1. CH2OH adsorbed on Rh(111) precovered with 3.0 CH2CHCH2 per nm², 1.01 nm² cell: r2SCAN+rVV10//rev-vdW-DF2 (remark: the same calculation in rev-vdW-DF2 missed its lab check on clean surfaces; the slab's lower magnetic state isn't used) formation energy E_f with respect to gaseous CH4, H2O and H2 1.06 eV, adsorption energy relative to that on the clean surface (positive = destabilized) 0.19 eV
2. CH3C(CH)N* on Mo(110): rev-vdW-DF2 (remark: this method missed its lab check) formation energy E_f with respect to gaseous CH4, NH3 and H2 1.01 eV
3. an O vacancy near the interface of nitrided SiO2 on the polar faces of 4H-SiC, 3.9 Å into the amorphous SiO2 from interface 1, the Si face, (0001), of 4H-SiC against nitrided SiO2, at a site bonded to 2 Si, Fermi level at the VBM of 4H-SiC, against O2 molecules: HSE06 hybrid DFT (remark: one site in one model; not checked against measurements) ΔH_f (q = +1) 6.17 eV, ΔH_f (q = 0) 6.13 eV, ΔH_f (q = -1) 9.55 eV
4. N occupying the oxygen site in amorphous 2:1:1 In-Ga-Zn oxide, averaged over sites, E_F = CBM, ½N2 and ½O2 references: HISS (remark: a learned potential made the glass; not checked against measurements, and a related check on crystals missed) charged-state formation energy (q = +1) 6.11 eV, charged-state formation energy (q = -1) 3.79 eV
5. substitutional F at the O site in low-density amorphous InGaZnO4 (ρ = 4.75 g/cm³), O site originally coordinated by Ga (1.81 Å) and two In (2.05, 2.21 Å), E_F at the CBM, referenced to ½F2 and ½O2: HSE06 hybrid DFT (remark: a learned potential made the glass; not checked against measurements; one site in one model; may include the glass's own relaxation) charged-state formation energy (q = +1) -0.23 eV, charged-state formation energy (q = -1) 0.32 eV
6. F_O defect in a-In-Zn-O (In/Zn = 1/2), on a fourfold O site with Zn (1.96, 2.03 Å) and In (2.06, 2.46 Å) neighbors in the pristine host, Fermi energy at the conduction band edge, with respect to ½F2 and ½O2: r2SCAN meta-GGA (remark: a learned potential made the glass; not checked against measurements; one site in one model) charged-state formation energy (q = +1) -1.58 eV
7. near-interface oxygen vacancy in a-Al2O3/a-In3GaZn2O8, site in the amorphous Al2O3 film, 1.4 Å off interface 2, CN = 3 (Al), electron chemical potential at the a-In3GaZn2O8 VBM, with respect to O2 molecules: HISS (remark: one site in one model; a nearby site is lower; a lower state of another sort isn't counted; includes a wider rearrangement of the stack; a lower structure may be missing; not checked against measurements) ΔH_f (q = +2) -0.70 eV
8. AlCl2 on Al-terminated Al3Ta(110): optB88-vdW//rev-vdW-DF2 (remark: the same calculation in rev-vdW-DF2 missed its lab check) formation energy relative to Al(s), HCl(g) and H2(g) -3.40 eV
9. OH adsorbate on a Mo/Si-terminated (110) slab of tetragonal MoSi2: rev-vdW-DF2 (remark: this method missed its lab check) reaction energy of formation from gaseous H2O and gaseous H2 -0.86 eV
10. CH2C(O)CHCC(C)CC* on Ru(10-11): optB88-vdW//rev-vdW-DF2 (remark: the same calculation in rev-vdW-DF2 missed its lab check) formation energy E_f with respect to gaseous CH4, H2O and H2 8.77 eV
11. Al(CH3CH(CH2)CH3)(CH3) adsorbed on Al-terminated Al3Ti(110): r2SCAN+rVV10//rev-vdW-DF2 (remark: the same calculation in rev-vdW-DF2 missed its lab check; some starts fell apart, so it may be short-lived) formation energy relative to Al(s), CH4(g) and H2(g) 2.58 eV
12. adsorbed Rh(C2H4)Cl2 on Al/Rh-terminated RhAl(110): optB88-vdW//rev-vdW-DF2 (remark: the same calculation in rev-vdW-DF2 missed its lab check; some starts fell apart, so it may be short-lived) formation energy w.r.t. Rh(s) + CH4(g) + HCl(g) + H2(g) -0.14 eV
13. OSiO on Si-terminated Mo3Si(110): r2SCAN+rVV10//rev-vdW-DF2 (remark: the same calculation in rev-vdW-DF2 missed its lab check) formation energy E_f with respect to gaseous H2O, SiH4 and H2 -2.54 eV
14. F_O defect in a-In-Ga-O (In/Ga = 1/2), O site originally coordinated by two Ga (1.81, 1.86 Å) and one In (2.06 Å), Fermi level at the CBM, referenced to ½F2 and ½O2: HISS (remark: a learned potential made the glass; not checked against measurements; one site in one model) charged-state formation energy (q = +1) 0.25 eV
15. atomic B adsorbed on Ni-terminated δ-Ni2Si(100) (axes b < a < c): RPBE//rev-vdW-DF2 (remark: the same calculation in rev-vdW-DF2 missed its lab check) reaction energy of formation from gaseous BH3 and gaseous H2 -0.26 eV
16. near-interface oxygen vacancy in a-La2O3/a-HfO2, 3.5 Å into a-La2O3 from interface 2, 4 La neighbors, E_F = E_VBM(a-La2O3), O2 molecule reference: HSE06 hybrid DFT (remark: one site in one model; a nearby site is lower; a lower state of another sort isn't counted; not converged with the cell's size; a lower structure may be missing; not checked against measurements) ΔH_f (q = +2) -1.25 eV
17. SiClCH3 adsorbed on Si-terminated Mo5Si3(110): r2SCAN+rVV10//rev-vdW-DF2 (remark: the same calculation in rev-vdW-DF2 missed its lab check) ΔE_form (ref. CH4(g), SiH4(g), HCl(g), H2(g)) -1.68 eV
18. adsorbed IrF on Ir(111) with preadsorbed Si at 16.5 atoms/nm², surface cell area 1.03 nm²: RPBE//rev-vdW-DF2 (remark: the same calculation in rev-vdW-DF2 missed its lab check on clean surfaces; the surface itself rearranges; the layer rearranges into a lower form than its reference; the layer is metastable) formation energy relative to Ir(s), HF(g) and H2(g) -1.04 eV, adsorption energy relative to that on the clean surface (positive = destabilized) -1.73 eV
19. CH3O on Si-terminated NbSi2(10-12): r2SCAN+rVV10//rev-vdW-DF2 (remark: the same calculation in rev-vdW-DF2 missed its lab check) formation energy E_f with respect to gaseous CH4, H2O and H2 -0.29 eV
20. a-Ga2O3 with interstitial F, site where it relaxes to a fluoride ion in charge state -1, F coordinated to two Ga atoms at 1.92 and 1.92 Å, E_F at the CBM, relative to ½F2: HISS (remark: a learned potential made the glass; not checked against measurements; one site in one model) charged-state formation energy (q = -1) -4.25 eV
21. a-In-Ga-Zn-O (In:Ga:Zn = 5:1:3) containing an O_i defect, at a site where it rests at charge 0 as a peroxide ion, with O bonded to Ga at 2.03 Å, Zn at 2.14 Å, In at 2.37 Å, and O bonded to Zn at 2.13 Å, Zn at 2.21 Å, In at 2.31 Å, Fermi level at the conduction band minimum, against ½O2: r2SCAN meta-GGA (remark: a learned potential made the glass; not checked against measurements, and a related check on crystals missed; a single hole may be bound too weakly; one site in one model) charged-state formation energy (q = -1) 0.07 eV
22. CH3N(C)CH adsorbed on Co(0001): r2SCAN+rVV10//rev-vdW-DF2 (remark: the same calculation in rev-vdW-DF2 missed its lab check) formation energy E_f with respect to gaseous CH4, NH3 and H2 4.73 eV
23. O_i in a-In-Ga-O (In:Ga = 3:1), site hosting a peroxo group at defect charge 0, each O bound to two In (2.09, 2.23 Å for one and 2.20, 2.22 Å for the other), Fermi level at the bottom of the conduction band, with respect to 1/2 O2: HSE06 hybrid DFT (remark: a learned potential made the glass; not checked against measurements, and a related check on crystals missed; a single hole may be bound too weakly; one site in one model) charged-state formation energy (q = -1) 0.90 eV
24. EtCp adsorbed on Co/Si-terminated CoSi2(110): optB88-vdW//rev-vdW-DF2 (remark: the same calculation in rev-vdW-DF2 missed its lab check) reaction energy of formation from gaseous CH4 and gaseous H2 6.07 eV
25. SiClI2 adsorbed on Si-terminated NiSi2(111): r2SCAN+rVV10//rev-vdW-DF2 (remark: the same calculation in rev-vdW-DF2 missed its lab check) ΔE_form (ref. HCl(g), SiH4(g), HI(g), H2(g)) -3.47 eV
26. F occupying the oxygen site in amorphous 1:3:6 In-Ga-Zn oxide, O position, pre-defect bond distances (Å): 1.85 (Ga), 1.96 (Zn), 2.05 (Zn), 2.63 (In), E_C − E_F = 0, ref. ½F2 and ½O2: HSE06 hybrid DFT (remark: a learned potential made the glass; not checked against measurements; one site in one model) charged-state formation energy (q = +1) -0.46 eV, charged-state formation energy (q = -1) 0.36 eV
27. H2O impurity (one molecule, intact or as two OH) in amorphous 1:1:4 In-Ga-Zn oxide, at a site beside a void where it rests at charge 0 as two hydroxyls, with O bonded to Zn at 2.11 Å, In at 2.26 Å, and O bonded to Zn at 1.97 Å, Zn at 2.08 Å, Zn at 2.18 Å, Fermi level at the conduction band minimum, against water vapour: HISS (remark: a learned potential made the glass; not checked against measurements, and a related check on crystals missed; without dispersion; one site in one model; includes a lasting rearrangement of the glass) charged-state formation energy (q = 0) -1.19 eV
28. adsorbed AlH3F on Al/Ir-terminated IrAl(110): rev-vdW-DF2 (remark: this method missed its lab check) formation energy relative to Al(s), HF(g) and H2(g) -4.16 eV